DFT results

Formula & Symmetry & Method & Remark & top zone-centre optical mode [cm⁻¹] \\
\hline
Ca$_{2}$Pb$_{7}$F$_{18}$ & #136 & DFT-r2SCAN & without LO-TO splitting & 358 \\